- 2H-WSe2 (space group P63/mmc), interstitial Co: HSE06 (remark: a lower state may be missing; this method missed its lab check on levels) zero phonon line (hole capture at charge 0) 1.20 eV, relaxation energy (hole capture at charge 0) 0.17 eV, mean phonon energy (hole capture at charge 0) 25 meV, lower bound on the Huang Rhys factor (hole capture at charge 0) 6.6, classical barrier to nonradiative capture (hole capture at charge 0) 1.64 eV, emission peak if radiative (hole capture at charge 0) 1.04 eV
- rock salt Ga0.75Sc0.25N with In on 4.17% of the cation sites, stress-free, one quasi-random Ga34Sc12In2N48 cell: LDA (remark: the same calculation in r2SCAN+rVV10 missed its lab check) energy relative to the wurtzite phase 440.9 meV per formula unit
- reaction WCl5(g) + 9/2 SiH2Cl2(g) → WSi2(s) + 5/2 SiCl2(g) + 9 HCl(g): RPBE//rev-vdW-DF2 (remark: this method missed its lab check, putting depositions too far uphill) electronic reaction energy 5.81 eV, reaction free energy with each gas at 1 bar (200 °C) 1.84 eV, reaction free energy with each gas at 1 bar (300 °C) 1.07 eV, reaction free energy with each gas at 1 bar (400 °C) 0.30 eV
- CuAl₂ (space group I4/mcm, no. 140), chromium-on-copper substitution: PBEsol (remark: it's magnetic in only some functionals) local magnetic moment of the Cr defect atom along the cell's 1.60 μB
- single W-for-Ni substitution 1.6 Å under the mixed Ni–Si termination of NiSi(010), c > a > b cell setting: r2SCAN+rVV10 on rescaled rev-vdW-DF2 geometries (remark: the same calculation in rev-vdW-DF2 missed its lab check on pure metals) substitution energy (W taken from solid W, Ni returned to ferromagnetic solid Ni) 1.64 eV, segregation energy (from the like site 5.0 Å deep, negative if this site is favored) -0.69 eV
- In-Ga-Zn oxide (amorphous, 1:1:2 metal atomic ratio), O atom (bonded to 1 In and 2 Ga; 2.88 Å from the defect) at an O vacancy (charge +2; the missing O was bonded to 2 Ga and 1 Zn; nearest metals Zn at 1.9 Å, Ga at 2.2 Å, Zn at 2.5 Å, Zn at 2.6 Å and Ga at 2.9 Å): LAK on r2SCAN geometries (remark: such values missed their lab check; a learned potential made the glass; includes a lasting rearrangement of the glass) quadrupole coupling C_Q of ¹⁷O 4.57 MHz
- CCH₂CHC* + O* → CCHCHC* + OH* on Ru(0001): RPBE//rev-vdW-DF2 activation barrier from the separately adsorbed reactants 1.65 eV
- polar orthorhombic (Pca21) ZrO₂ with Sn on 12.5% of the cation sites, fully relaxed, single Zr₂₈Sn₄O₆₄ SQS: HSE06 (remark: not checked against measurements) mean optical permittivity 4.60
- (NH₂ + H)/AlN(10-10) at full coverage (one NH₂ atop each surface Al, one H atop each surface N), band of the antisymmetric N-H stretch of weakly hydrogen-bonded NH2 bonded to Al (6 modes per cell), A_cell = 0.9 nm²: PBEsol mean length of the stretching bonds 1.024 Å
- Si(100)-(2×1), with one H on each dimer atom, etch step (*O)2(*SiH)SiF + HF(g) → (*O)(*SiH)SiF2 + *OH (HF breaking the Si-O back bond; O inserted in two of its back bonds), 1.18 nm² cell: transition-state theory on HSE06-D3(BJ)//r2SCAN+rVV10 with a CCSD(T) cluster correction (remark: r2SCAN+rVV10 missed its lab check on barriers) log10 of the rate of crossing the barrier in s⁻¹ (from the gas at 1 Torr, per free site, 25 °C) -10.1, log10 of the rate of crossing the barrier in s⁻¹ (from the gas at 1 Torr, per free site, 250 °C) -4.7, log10 of the rate of crossing the barrier in s⁻¹ (from the gas at 1 Torr, per free site, 600 °C) -1.7, log10 of the rate constant of crossing the barrier in s⁻¹ (from the adsorbed state, 25 °C) -5.3, log10 of the rate constant of crossing the barrier in s⁻¹ (from the adsorbed state, 250 °C) 2.0, log10 of the rate constant of crossing the barrier in s⁻¹ (from the adsorbed state, 600 °C) 5.9
- α-cristobalite SiO₂(101) slab bearing 4.9 single silanols (≡Si-OH) per square nanometer of surface, band of the bend of CH bonded to two C and Hf (mixed with the C-C stretch of CH bonded to two C and Hf; the 3rd highest in wavenumber of 5 such; 2 modes per cell) at the reacting site after the step O-H* + Hf(MeCp)2Me(OMe) → O-Hf(MeCp)2(OMe)* + CH4, A_cell = 1.6 nm²: r2SCAN+rVV10 (remark: the product may have lower forms) share of the named motion in the band 47 %
- gaseous VI3, name: vanadium triiodide: ωB97M-V//ωB97X-D3(BJ) (remark: not checked against measurements; unsure, as CCSD(T) disagrees; spin-contaminated) vertical ionization energy 8.89 eV